Simulation summary

Within r²SCAN+rVV10, C26H26Br2N4O2 in P-1 is found to have a conduction-band density-of-states effective mass of 3.5 m₀, an effective density of states for electrons at T = 300 K of 1.7e+20 per cm³, an energy separation to the next conduction band of 2.14 eV, a mh of 6.6 m₀, a hole DOS effective mass of 5.6 m₀ and a valence-band effective DOS at 300 K of 3.3e+20 per cm³.